Boltzmann equation in r2SCAN run on MgSiAsP (#9), temperature: 300 finished: directionally averaged lattice thermal conductivity κL at room temperature from the r2SCAN phonon BTE = 18.91 W/m-K, lattice thermal conductivity along the least conductive direction at room temperature (r2SCAN) = 17.36 W/m-K, κph anisotropy (most conductive over least conductive direction) at room temperature in r2SCAN = 1.24, mean relative phonon linewidth at room temperature (r2SCAN) = 0.7 %, coherence fraction κC/(κP + κC) at room temperature from r2SCAN BTE calculations = 0.40 %
Boltzmann equation in r2SCAN run on MgCdSe2 (Pna21), temperature: 300 finished: directionally averaged lattice thermal conductivity κL at room temperature from the r2SCAN phonon BTE = 4.81 W/m-K, smallest principal value of the lattice thermal conductivity tensor at room temperature from the Boltzmann transport equation with r²SCAN = 4.53 W/m-K, κL,max/κL,min at room temperature (r2SCAN, BTE) = 1.17, mean relative phonon linewidth at room temperature (r2SCAN) = 1.1 %, coherence fraction κC/(κP + κC) at room temperature from r2SCAN BTE calculations = 1.94 %